First-principles data

crystal	symmetry	case	method	remark	result
C₁₀H₂CuF₁₂O₄	P-1	at 3 GPa	r2SCAN+D3(BJ)-ATM	-	net moment 0.03 μB per atom
Ta₄Te₇S	Pm	+3% biaxial strain in the (001) plane	rev-vdW-DF2	-	volume 26.6 Å³ per atom
ZrCaN₂	R-3m	on the lattice of SrZrN2	HSE06	-	computed smallest direct gap 2.229 eV
SrNiMnGe2	I-4m2	-1.5% biaxial strain in the (110) plane, other dimensions held	PBEsol+DMFT	-	largest lasting moment of a d shell in the paramagnet 2.331 μB; largest instantaneous moment of a d shell 2.860 μB
AlNiCe	P-62m	-	r2SCAN+rVV10	-	energy of formation -0.53 eV per atom
Cu2WO5	C2/m	-	PBEsol	doubtful	volume 13.4 Å³ per atom
AuPd₅	P4/mmm	-	revTPSS	-	density of states within about 0.2 eV of the Fermi level 1.706 states/eV per atom
NaClF	I4/mmm	+0.8% biaxial strain in the (110) plane	PET-MAD-S 1.6 (machine-learned potential)	-	volume 17.2 Å³ per atom
V₂HgZnO₇	C2	C2 order with 33% unlike pairs	r2SCAN	-	volume 13.7 Å³ per atom
Cs2InBiBr6	Fm-3m	-	WC	-	computed band gap 0.84 eV
TlLiGeF₆	F-43m	-	PBEsol	-	static permittivity 15.9
CdGeBr₄	C2/m	-	BEEF-vdW	-	bulk modulus 14 GPa
C₄H₉NO₂Se	P-1	-0.5% uniaxial strain along [010]	DD-r2SCANH	-	computed smallest direct gap 6.960 eV
GeSb₄Se₇	P-3m1	+0.5% uniaxial strain along [1-100]	HSE06	-	computed band gap 0.36 eV
C12H10CuN12	P-1	-0.75% biaxial strain in the (001) plane	rVV10	-	net moment 0.03 μB per atom
AgNCO	Cmcm	-	LDA	-	shear modulus (Hill average) 6.57 GPa; Young's modulus (Hill average) 18.61 GPa; Poisson's ratio (Hill average) 0.416
Zn₃Ga₂RuLu₃	P-62m	-	PET-OMat-S (machine-learned potential)	-	elastic constant C44 52.16 GPa; Poisson's ratio (Hill average) 0.317; longitudinal speed of sound in a polycrystal 3.664 km/s; transverse speed of sound in a polycrystal 1.899 km/s; elastic Debye temperature 237.2 K
AgYSe₂	C2/m	-	DD-RSH-CAM	-	computed band gap 2.88 eV
Ti5Rh4Co	P4/mmm	-	WC	doubtful	largest spin moment on one atom 0.631 μB
Ni₇GeSi₆	P4/mmm	-	r2SCAN	-	density of states within about 0.4 eV of the Fermi level 0.306 states/eV per atom
V₂ZrHfN₄	R3m	-	r2SCAN	-	density of states within about 0.2 eV of the Fermi level 0.570 states/eV per atom
AlIn₃As₄	Cmmm	-	PET-OMat-S (machine-learned potential)	-	volume 22.6 Å³ per atom
Pd₃AuY₂	P4mm	-	HISS	doubtful	density of states within about 0.2 eV of the Fermi level 0.297 states/eV per atom
W₃V₄	I4/mmm	-	PBEsol	-	volume 14.1 Å³ per atom
RbZnP	P-6m2	-	BEEF-vdW	without LO-TO splitting	top optical phonon 292 cm⁻¹
GaMo₂C MAX phase	-	-2.4% uniaxial strain along [0001], other dimensions held	MS0	-	density of states within about 0.2 eV of the Fermi level 0.509 states/eV per atom; energy relative to the unstrained cell 6.122 meV/atom; uniaxial stress, positive in tension -8.989 GPa
silicon(IV) chloride	I-43m	-	r2SCAN+D3(BJ)	-	onset of strong absorption (10 per μm) 7.008 eV; reflectance at 589 nm 5.738 %; refractive index at 589 nm 1.630; extinction coefficient at 589 nm 0.000; refractive index at 193 nm 1.962; extinction coefficient at 193 nm 0.000
B2 TiPt	Pm-3m	-	HSE12	-	computed band gap 0.00 eV
LuBaTe₂H	P4/mmm	-	HSE06	doubtful: the differences between the cells may be largely numerical noise or rounding	elastic constant C11 112.7 GPa; elastic constant C12 29.66 GPa; elastic constant C13 12.99 GPa
Pt₅Fe₃Mn₂	P4/mmm	-	PBEsol	not the ground state	net moment 1.78 μB per atom
Ag₅Se₂Cl	C2/m	-	PBEsol	doubtful: it relaxed to a cell whose proportions differ from the given one's by over 8%	lowest optical phonon at the zone centre (negative if imaginary) -33.49 cm⁻¹
SnHf₂S₂Se₄	P3m1	at 1 GPa	r2SCANh	-	computed band gap 1.13 eV